[CHGNet 0.3.0 (machine-learned potential)] Li2HgGeS2Se2 [Fmm2], +2% biaxial strain in the (001) plane, other dimensions held: energy relative to the unstrained cell = 3.357 meV/atom, mean in-plane stress, positive in tension = 1.008 GPa
[SevenNet-0+D3(BJ) (machine-learned potential)] CH8N4O4Te [P-1], (100) plane strained biaxially by +2%: energy relative to the unstrained cell = 0.363 meV/atom, mean in-plane stress, positive in tension = 0.274 GPa
[DFT (PBEsol)] Al2In3P2N2As [Pm], +3% [001] uniaxial strain, lateral dimensions fixed: energy relative to the unstrained cell = 8.392 meV/atom, uniaxial stress, positive in tension = 4.661 GPa
[SevenNet-l3i5+D3(BJ) (machine-learned potential)] Hf3PtSe8 (hafnium platinum selenide) [P1], ε_biax = -3% in the (001) plane, all other strains zero: energy relative to the unstrained cell = 14.40 meV/atom, mean in-plane stress, positive in tension = -3.737 GPa
[PET-OMat-S (machine-learned potential)] IrCu2Ni [I4/mmm], -2.4% biaxial strain in the (100) plane, other dimensions held: energy relative to the unstrained cell = 19.10 meV/atom, mean in-plane stress, positive in tension = -11.16 GPa
[r2SCAN meta-GGA] Mg3NbAu4 [P4/mmm], +2% biaxial strain in the (001) plane: energy relative to the unstrained cell = 3.644 meV/atom, mean in-plane stress, positive in tension = 1.310 GPa
[PET-OMat-S+D3(BJ) (machine-learned potential)] Na2SiSe3 [Cmc21], +1% biaxial strain in the (001) plane: energy relative to the unstrained cell = 1.048 meV/atom, mean in-plane stress, positive in tension = 0.608 GPa
[SevenNet-l3i5 (machine-learned potential)] CsKUBr6 (cesium potassium uranium bromide) [F-43m], (111) plane strained biaxially by +1.5%: energy relative to the unstrained cell = 0.647 meV/atom, mean in-plane stress, positive in tension = 0.204 GPa
[PET-OMat-S (machine-learned potential)] InYAl2N4 [P3m1], +3% biaxial strain in the (0001) plane, other dimensions held: energy relative to the unstrained cell = 22.07 meV/atom, mean in-plane stress, positive in tension = 7.982 GPa
[SevenNet-l3i5 (machine-learned potential)] Bi2Si3O9 [P6_3/m], (10-10) plane strained biaxially by +0.75%: energy relative to the unstrained cell = 0.530 meV/atom, mean in-plane stress, positive in tension = 0.769 GPa
[DFT (PBEsol)] PbSn2Mg2Te5 (lead tin magnesium telluride) [I4mm], +3% [110] uniaxial strain, lateral dimensions fixed: energy relative to the unstrained cell = 8.590 meV/atom, uniaxial stress, positive in tension = 2.901 GPa
[r2SCAN meta-GGA] La2Sn2O7 [Fd-3m], +3% uniaxial strain along [110], other dimensions held: energy relative to the unstrained cell = 10.19 meV/atom, uniaxial stress, positive in tension = 7.858 GPa
[SG4] ordered HgGeP0.5As1.5 [C2], (001) plane strained biaxially by -1%: energy relative to the unstrained cell = 1.949 meV/atom, mean in-plane stress, positive in tension = -1.218 GPa
[r2SCAN meta-GGA] intermetallic ZrTaRu2 [P4/mmm], ε_[100] = +2.4%, uniaxial (remark: doubtful): energy relative to the unstrained cell = 6.666 meV/atom
[DFT (PBEsol)] CaMn2P2 (calcium manganese phosphide) [I4/mmm], ε_biax = +1% in the (001) plane, all other strains zero: energy relative to the unstrained cell = 2.868 meV/atom, mean in-plane stress, positive in tension = 3.021 GPa
[r2SCAN meta-GGA] intermetallic BaRh3Zn2 [P6/mmm], (0001) plane strained biaxially by -3.6%: energy relative to the unstrained cell = 32.60 meV/atom, mean in-plane stress, positive in tension = -8.616 GPa
[DFT (PBEsol)] ordered HfMo0.5W0.5O5 [Pm], (001) plane strained biaxially by +1%: energy relative to the unstrained cell = 2.709 meV/atom, mean in-plane stress, positive in tension = 3.689 GPa
[DFT (PBEsol)] SnSi7C2Ge6 [R3m], +1.6% biaxial strain in the (0001) plane, other dimensions held: energy relative to the unstrained cell = 6.134 meV/atom, mean in-plane stress, positive in tension = 3.195 GPa
[PET-OMat-S (machine-learned potential)] CuO [P42/mmc], +3% shear strain between [001] and [100]: energy relative to the unstrained cell = 0.328 meV/atom, shear stress = 0.352 GPa
[PET-OMAD-S (machine-learned potential)] Sr2Zn3Al5 [P-4m2], -3% biaxial strain in the (110) plane: energy relative to the unstrained cell = 12.92 meV/atom, mean in-plane stress, positive in tension = -3.383 GPa
[SevenNet-l3i5 (machine-learned potential)] UReB3 (uranium rhenium boride) [P6_3/mmc], ε_biax = +3.6% in the (0001) plane, all other strains zero: energy relative to the unstrained cell = 57.52 meV/atom, mean in-plane stress, positive in tension = 20.97 GPa
[DFT (PBEsol)] Cd3Be2SSe4 [I-4m2], (001) plane strained biaxially by -3%: energy relative to the unstrained cell = 9.739 meV/atom, mean in-plane stress, positive in tension = -2.285 GPa
[PET-MAD-S 1.6 (machine-learned potential)] In2Bi3Sb (indium bismuth antimonide) [P-6m2], ε_[0001] = -4.5%, uniaxial: energy relative to the unstrained cell = 10.97 meV/atom, uniaxial stress, positive in tension = -3.432 GPa
[SevenNet-l3i5 (machine-learned potential)] AgC2N3 [Pnma], (001) plane strained biaxially by -1.5% (remark: doubtful: it relaxed to a cell whose proportions differ from the given one's by over 8%): energy relative to the unstrained cell = 0.393 meV/atom, mean in-plane stress, positive in tension = -0.223 GPa